Simulation summary

[r2SCAN+rVV10] Al₂Mg₃Se₆ (R3̄m): B_0 = 43 GPa
[r2SCAN+U] CrNi₁₆Sr₁₅O₄₈ (P1): B_0 = 91 GPa
[r2SCAN] HgAl2S4 (Fd-3m): B_0 = 88 GPa
[r2SCAN+rVV10] Cu2InBS4 (I-4): B_0 = 96 GPa
[r2SCAN] W₈Ti (I4/mmm): B_0 = 293 GPa
[r2SCAN+U] Mn₂Ge₃O₈ (C2/m): B_0 = 165 GPa
[PBEsol] Co₄Fe₃Si (I4/mmm): B_0 = 220 GPa
[r2SCAN+rVV10] kappa-CoMo₄Hf₉: B_0 = 152 GPa
[r2SCAN] Pb₂AlTi₅ (I4/mcm): B_0 = 105 GPa
[r2SCAN] Sn₃Au₈Sr₃ (Pnnm): B_0 = 73 GPa
[r2SCAN] Ti₃₅Mg (P6̄m2): B_0 = 114 GPa
[r2SCAN] Cu₂GeTeS₂ (Imm2): B_0 = 71 GPa
[r2SCAN] YO (R3̄m): B_0 = 113 GPa
[r2SCAN] Zr₃Gd₄O₁₂ (P1̄): B_0 = 166 GPa
[r2SCAN] Fe₃ZrSi₂ (C2/m): B_0 = 156 GPa
[r2SCAN] Sm3Cu4Sn4 (Immm): B_0 = 87 GPa
[r2SCAN] La2Fe2P2N (C2/m): B_0 = 100 GPa
[r2SCAN+U] Mn₁₅Li₆O₃₂ (P1̄): B_0 = 118 GPa
[r2SCAN] Ga₂Pd₅Y (I4/mmm): B_0 = 146 GPa
[r2SCAN] Nb5Ge3B (P63/mcm): B_0 = 199 GPa
[r2SCAN] Nb₆NiLi₅O₁₈ (P1): B_0 = 130 GPa
[r2SCAN] Ru₃ZrC (Pm3̄m): B_0 = 277 GPa
[r2SCAN] Cu₂BiLa₃O₈ (P4mm): B_0 = 136 GPa
[r2SCAN+rVV10] InLa₉Te₁₄ (P1): B_0 = 43 GPa